According to HSE06, a Si dangling bond (backed by two O and one Si) with P in place of the Si near the interface of SiO2 on Si(111) (1.4 Å into the amorphous SiO2 from interface 1) (remark: one site in one model) has a net spin moment, q = 0 of 0.00 μ_B, a P–O bond length, the shortest bond of the P atom, in charge state 0 of 1.639 Å and a partial charge of the phosphorus atom from intrinsic atomic orbitals, charge state 0 of 0.85 e.